| compound | space group | system | functional | shear modulus G [GPa] | tensile modulus [GPa] | measured |
|---|---|---|---|---|---|---|
| cubic FePd<sub>6</sub>Bi | Fm-3m | - | r2SCAN meta-GGA | 57 | 153 | - |
| PtSnSi | R-3m | - | r²SCAN+rVV10 | 27 | 73 | - |
| trigonal Ba<sub>6</sub>N<sub>3</sub>Br<sub>2</sub>F | P-3m1 | - | r2SCAN meta-GGA | 21 | 54 | - |
| rhombohedral Bi<sub>2</sub>Sn<sub>3</sub>Te<sub>6</sub> | R-3m | - | r²SCAN+rVV10 | 23 | 58 | - |
| tetragonal MnCoAl<sub>2</sub> | I4/mmm | - | r2SCAN meta-GGA | 84 | 210 | - |
| monoclinic CuMgInTe<sub>3</sub> | Cm | - | r2SCAN meta-GGA | 18 | 47 | - |
| hexagonal LaNiSb | P6<sub>3</sub>/mmc | - | r2SCAN meta-GGA | 34 | 91 | - |
| B2 CoAl | Pm-3m | - | r2SCAN meta-GGA | 137 | 327 | Young's modulus = 300 GPa (B2, 250 K) |
| triclinic Mg<sub>5</sub>O<sub>2</sub>(AsO<sub>4</sub>)<sub>2</sub> | P-1 | NM calculation | r²SCAN+U+rVV10 | 32.2 | 80.2 | - |
| MnFe4Ga | P3m1 | - | r2SCAN meta-GGA | 68 | 176 | - |
| orthorhombic Mn<sub>3</sub>Ga<sub>2</sub>Al | Cmmm | - | r2SCAN meta-GGA | 71 | 173 | - |
| tetragonal Ti<sub>3</sub>Re<sub>2</sub>Ga | P4/mmm | - | r2SCAN meta-GGA | 83 | 216 | - |
| tetragonal Li<sub>2</sub>CaSiO<sub>4</sub> | I-42m | - | r²SCAN+rVV10 | 63 | 158 | - |
| orthorhombic Co<sub>2</sub>(PO<sub>4</sub>)(OH) | Pnnm | - | r²SCAN+U+rVV10 | 41 | 107 | - |
| monoclinic Tb<sub>4</sub>Mg<sub>3</sub>Co<sub>2</sub> | P2/m | - | r2SCAN meta-GGA | 24 | 62 | - |
| monoclinic Ca<sub>2</sub>NiGe<sub>2</sub> | C2/m | - | r2SCAN meta-GGA | 39 | 96 | - |
| rhombohedral Sc<sub>2</sub>GeS | R-3m | - | r2SCAN meta-GGA | 51 | 129 | - |
| rhombohedral MgPtO<sub>3</sub> | R3c | - | r2SCAN meta-GGA | 95 | 247 | - |
| orthorhombic Al<sub>2</sub>SnO<sub>5</sub> | Cmcm | - | r2SCAN meta-GGA | 86 | 223 | - |
| Gd2PtGe2 | C2/m | - | r2SCAN meta-GGA | 54 | 138 | - |
| berlinite-type BPO<sub>4</sub> | - | - | r²SCAN+rVV10 | 90 | 208 | - |
| hexagonal LaRhIn | P-62m | - | r2SCAN meta-GGA | 25 | 70 | - |
| Cu2Ga2Te3S | C2 | - | r²SCAN+rVV10 | 30 | 79 | - |
| tetragonal ordered Ge<sub>0.25</sub>Si<sub>0.75</sub> | P-4m2 | - | r2SCAN meta-GGA | 66 | 160 | - |
| rhombohedral Li<sub>3</sub>Mg<sub>5</sub>GeSb<sub>3</sub> | R3m | - | r2SCAN meta-GGA | 33 | 78 | - |
| monoclinic Sr<sub>4</sub>Zn<sub>3</sub>Ga | Pm | - | r2SCAN meta-GGA | 13 | 35 | - |
| CrB-type ScGa | - | - | r2SCAN meta-GGA | 52 | 129 | - |
| hexagonal Mn<sub>3</sub>Fe<sub>2</sub>Si<sub>3</sub> | P6<sub>3</sub>/mcm | - | r2SCAN meta-GGA | 91 | 229 | - |
| hexagonal YPd<sub>2</sub>Al | P6<sub>3</sub>/mmc | - | r2SCAN meta-GGA | 38.5 | 104 | - |
| rhombohedral TiTaC<sub>2</sub> | R-3m | - | r2SCAN meta-GGA | 223 | 536 | - |
| ThSi2 | P6/mmm | - | r2SCAN meta-GGA | 51 | 133 | - |
| monoclinic Li<sub>4</sub>Ni<sub>3</sub>Sn<sub>3</sub>Sb<sub>2</sub>O<sub>16</sub> | Cm | - | r²SCAN+U | 73 | 185 | - |